Simulation summary

When Mo in solid solution in TaN (P$\bar{6}$2m, hexagonal) (Δμ$_{i}$ ≤ 0 and vacancy E$_{f}$ ≥ 0 as the only bounds on the rich limits, no limits from other compounds) is calculated with optB86b-vdW on r2SCAN geometries (remark: not checked against measurements; may not be converged with the cell's size; this route is in doubt), the activation energy for interstitial diffusion at equilibrium under Ta-rich conditions, referenced to the most stable site is 9.45 eV and the activation energy for interstitial diffusion at equilibrium under N-rich conditions, referenced to the most stable site is 12.13 eV.